Calculated properties

r2SCAN meta-GGA predicts that the (100) surface of As2Si2Zr5 (space group Cmce) has a r2SCAN-calculated energy of nondissociative adsorption of NH3 of -0.98 eV. r2SCAN+rVV10 predicts that the (10-10) surface of LiGa5 (space group P6/mmm) (remark: perhaps lowered by a distortion) has a surface energy γ of 0.3 J/m^2. r2SCAN meta-GGA predicts that the (101) surface of CdZn2O3 (space group Cc) has a surface energy γ of 1.0 J/m^2. the study of adsorption in HSE06 (starting from r2SCAN's structures) predicts that the (110) surface of thortveitite-type As2Mg2O7 has a HSE06 adsorption energy of OH of 2.31 eV. r2SCAN meta-GGA gives a V_O[0] center in CLa3O2 (space group Immm) (O-rich) an E_form of 6.9 eV. DD-RSH-CAM with spin-orbit coupling predicts that rh-In2O3 has a calculated band gap E_g of 3.7 eV. Measurements on it find a band gap of 3.0 eV (corundum type, approximate). r2SCAN meta-GGA gives In5Si (space group Cmmm) a crystallographic density D_x of 6.66 g/cm^3, a decomposition energy ΔE_d (compound minus competing phases) of 184 meV/atom, a cohesive energy (E_coh) of 2.59 eV/atom and a DOS at the Fermi level of 0.47 per eV per atom. DFT-LDA predicts that Cu2InO4 (space group I41/a) (compare: mixture) has a LDA equilibrium volume of 9.91 Å³ per atom, an energy of formation ΔE_f (DFT-LDA) of -1.178 eV/atom and a maximum local magnetic moment (LDA) of 0.00 μ_B. HSE06, as a correction to r2SCAN+rVV10 predicts that the (0001) surface of GeO3Zn ilmenite has an ionization potential from the HSE06 hybrid functional of 7.50 eV and an E_vac − E_C (HSE06) of 3.01 eV. the study of a defect in DD-RSH-CAM (with r2SCAN's lattice and size correction) predicts that a C_i center in ordered Ga0.25Al0.75As (space group P-43m) has a donor level below the CBM (DD-RSH-CAM) of 1.50 eV and an acceptor charge transition level (CTL) of the defect above E_V in DD-RSH-CAM of 1.67 eV. r2SCAN+rVV10 gives the (100) surface of Ca2MnO4 (space group Cmce) an E_vac − E_CBM (semilocal DFT) of 2.80 eV and a depth of the valence band maximum below the vacuum level in semilocal DFT of 4.30 eV. r2SCAN meta-GGA predicts that Dy2MgSi2 (space group P4/mbm) has a bulk modulus of 83 GPa.